{"compound": "Cd2 Mg1 S5 Zn2", "space_group": "R3m, rhombohedral", "system": "P_S center (site 2 of 5), 1 in 20", "method": "r²SCAN", "unit-cell edge length a [Å]": 3.971, "unit cell dimension c [Å]": 49.53, "avg. dopant–NN distance (4 neighbors) [Å]": 2.460, "change in average atomic volume [%]": 0.484}
{"compound": "NbN", "space_group": "I41md", "system": "Ge substituting for N, 10% Ge", "method": "LDA", "unit-cell edge length a [Å]": 2.926, "unit cell dimension c [Å]": 10.41, "avg. dopant–NN distance (6 neighbors) [Å]": 2.381, "change in average atomic volume [%]": 6.013}
{"compound": "Li3 P1 S4", "space_group": "I-42m, tetragonal", "method": "LDA", "unit-cell edge length a [Å]": 5.458, "unit cell dimension c [Å]": 9.821, "density ρ [g/cm3]": 2.044, "mean nearest-neighbor separation [Å]": 2.170, "mean nearest-neighbour distance of S [Å]": 2.044}
{"compound": "C5 Nb2 Si3", "space_group": "Imm2, orthorhombic", "method": "r²SCAN", "unit-cell edge length a [Å]": 3.162, "cell length b [Å]": 16.09, "unit cell dimension c [Å]": 4.672, "density ρ [g/cm3]": 4.614, "mean nearest-neighbor separation [Å]": 1.930, "average distance between Nb and its 4 nearest neighbours [Å]": 2.101}
{"compound": "Mo1 S2 Te2 W1", "space_group": "P3m1, trigonal", "system": "Sb_Te center (next to 3 Mo), 1 in 8", "method": "PBE+D3(BJ)", "unit-cell edge length a [Å]": 3.329, "unit cell dimension c [Å]": 12.68, "avg. dopant–NN distance (3 neighbors) [Å]": 2.778, "change in average atomic volume [%]": -0.312}
{"compound": "Hf2SSe2Te", "space_group": "P3m1", "system": "Sb substituting for Te, 1 in 4", "method": "PBE+D3(BJ)", "unit-cell edge length a [Å]": 3.582, "unit cell dimension c [Å]": 12.81, "avg. dopant–NN distance (3 neighbors) [Å]": 3.071, "change in average atomic volume [%]": -1.415}
{"compound": "Mo4 S3 Se5", "space_group": "P3m1, trigonal", "system": "N_S center (site 1 of 3), 1 in 9", "method": "PBE+D3(BJ)", "unit-cell edge length a [Å]": 3.222, "unit cell dimension c [Å]": 24.89, "avg. dopant–NN distance (3 neighbors) [Å]": 2.003, "change in average atomic volume [%]": -0.870}
{"compound": "B1 KI", "system": "Cl_I center, 1 in 16", "method": "PBE", "unit-cell edge length a [Å]": 7.143, "avg. dopant–NN distance (6 neighbors) [Å]": 3.389, "change in average atomic volume [%]": -1.820}
{"compound": "Al4 As5 Ga2 P1", "space_group": "Cm, monoclinic", "system": "Si_As center (site 1 of 5), 1 in 15", "method": "PBEsol", "unit-cell edge length a [Å]": 14.79, "cell length b [Å]": 3.966, "unit cell dimension c [Å]": 9.514, "avg. dopant–NN distance (4 neighbors) [Å]": 2.401, "change in average atomic volume [%]": 0.000}
{"compound": "Ge1 Hf1 Si3 Ti3", "space_group": "Pm, monoclinic", "method": "r²SCAN", "unit-cell edge length a [Å]": 5.083, "cell length b [Å]": 3.689, "unit cell dimension c [Å]": 6.662, "density ρ [g/cm3]": 6.367, "mean nearest-neighbor separation [Å]": 2.524, "∠(a, c) of the conventional cell [deg]": 90.49}
{"compound": "Mo1 Se3 Te1 W1", "space_group": "C2/m, monoclinic", "method": "PBE+D3(BJ)", "unit-cell edge length a [Å]": 26.69, "cell length b [Å]": 3.332, "unit cell dimension c [Å]": 5.764, "density ρ [g/cm3]": 8.523, "mean nearest-neighbor separation [Å]": 2.562, "∠(a, c) of the conventional cell [deg]": 101.6}
{"compound": "Cd1 Mg2 S6 Zn3", "space_group": "P3m1, trigonal", "method": "PBE", "unit-cell edge length a [Å]": 3.962, "unit cell dimension c [Å]": 19.52}